Within DFT-r2SCAN, the recoil ejection of SiI from the surface of Si(111) with one Si-H bond per outermost atom, of which 0.9 per nm² are converted to Si-I (kick along the outward normal to the group SiI as a whole, which has 3 Si-Si bonds to the surface and whose Si lies 2.49 Å below the highest atom, 1.15 nm² cell at 0 K) is found to have an average Si-Si bond length to the surface before the kick of 2.34 Å, a Si-I bond distance internal to the group, pre-kick of 2.49 Å and a net Bader charge on the group before the kick of -0.31 e.